Crystal & Space group & System & Theory & Surface energy [J/m²] & experimental value \\
\hline
Mn2O(BO3) & P21/c & (11-1) surface, ending in O over OB & r2SCAN+U & 0.78 & - \\
tetragonal YPd$_5$Ga$_2$ & I4/mmm, #139 & (001) facet, outermost layer Ga, subsurface 2 Pd & r²SCAN & 1.52 & - \\
SrCa(O2)2 & C2/m & (100) surface, ending in O over O and SrCa & r²SCAN & 0.47 & - \\
monoclinic Bi$_2$P$_4$O$_{13}$ & C2/c, #15 & (110) facet, outermost layer 2 O, subsurface Bi$_2$O$_4$ & r²SCAN & 0.33 & - \\
pinchite (Hg$_5$O$_4$Cl$_2$) & - & (110) facet, outermost layer Cl, subsurface half a layer of Hg, 2 O, Hg and Hg$_3$O$_2$ & r²SCAN & 0.36 & - \\
hexagonal HfS$_2$ (hafnium disulfide) & P6$_3$/mmc, #194 & (0001) facet, outermost layer S, subsurface Hf & r2SCAN+rVV10 & 0.10 & - \\
monoclinic Sr$_2$PtSn$_2$ & C2/m, #12 & (20$\bar{1}$) facet, outermost layer Sr, subsurface Sr and Sn & r²SCAN & 0.48 & - \\
MnFe(BO3)2 & P-1 & (102) surface, ending in O over O and MnFeB2O2 & r2SCAN+U & 0.78 & - \\
cubic ScZr$_3$N & Pm$\bar{3}$m, #221 & (110) facet, outermost layer half a layer of ScZrN, subsurface 2 Zr & r²SCAN & 1.93 & - \\
orthorhombic NdCuGe$_2$ & Cmcm, #63 & (001) facet, outermost layer NdCuGe$_2$, subsurface NdCuGe$_2$ & r²SCAN & 0.94 & - \\
monoclinic BaPO$_3$F (barium monofluorophosphate) & P2$_1$/c, #14 & (100) facet, outermost layer Ba, subsurface O & r²SCAN & 0.44 & - \\
orthorhombic Sc$_6$Ni$_5$ & Immm, #71 & (001) facet, outermost layer half a layer of Sc$_2$Ni, subsurface Sc$_2$Ni and Ni & r²SCAN & 1.28 & - \\
Sb2AsS2 & C2/m & (100) surface, ending in Sb over S and AsS & r2SCAN+rVV10 & 0.47 & - \\
hexagonal BaAuAs & P6$_3$/mmc, #194 & (10$\bar{1}$0) facet, outermost layer AuAs, subsurface 2 Ba & r2SCAN+rVV10 & 1.24 & - \\
tetragonal Sr$_3$W$_2$N$_6$ & I4/mmm, #139 & (101) facet, outermost layer WN, subsurface N & r²SCAN & 1.00 & - \\
rhombohedral CH$_3$O$_3$PPb & R$\bar{3}$, #148 & (10$\bar{1}$0) facet, outermost layer H (out of H$_2$O), subsurface H, HC (out of H$_3$CPO), H, H, CO, O (out of HO), H$_2$P (out of H$_2$CP), Pb, O, HO (out of H$_2$O) and CO & r2SCAN+rVV10 & 0.20 & - \\
BaNi2Ge2 & Pnma & (110) surface, ending in Ge over Ba & r²SCAN & 0.91 & - \\
hexagonal Zr (zirconium) & P6$_3$/mmc, #194 & (10$\bar{1}$2) facet, outermost layer Zr, subsurface 2 Zr & r²SCAN & 1.58 & Zr (α (hcp), P63/mmc): mean surface energy = 1.9 J/m² \\
α-tin selenide & - & (100) facet, outermost layer Sn, subsurface Se & r2SCAN+rVV10 & 0.27 & - \\
Ba2CaF6 & Immm & (110) surface, ending in F over 2 F & r²SCAN & 0.32 & - \\
orthorhombic Li$_2$CuO$_2$ (lithium cuprate) & Immm, #71 & (101) facet, outermost layer half a layer of Cu, subsurface Li & r²SCAN & 1.14 & - \\
tetragonal silicon disulfide & I$\bar{4}$2d, #122 & (110) facet, outermost layer S, subsurface Si & r²SCAN & 0.67 & - \\
6H-zinc sulfide & P6$_3$mc, #186 & (11$\bar{2}$0) facet, outermost layer ZnS, subsurface ZnS & r²SCAN & 0.53 & - \\
tetragonal Pt$_2$CuZn & I4/mmm, #139 & (101) facet, outermost layer half a layer of Zn, subsurface Pt & r²SCAN & 2.00 & - \\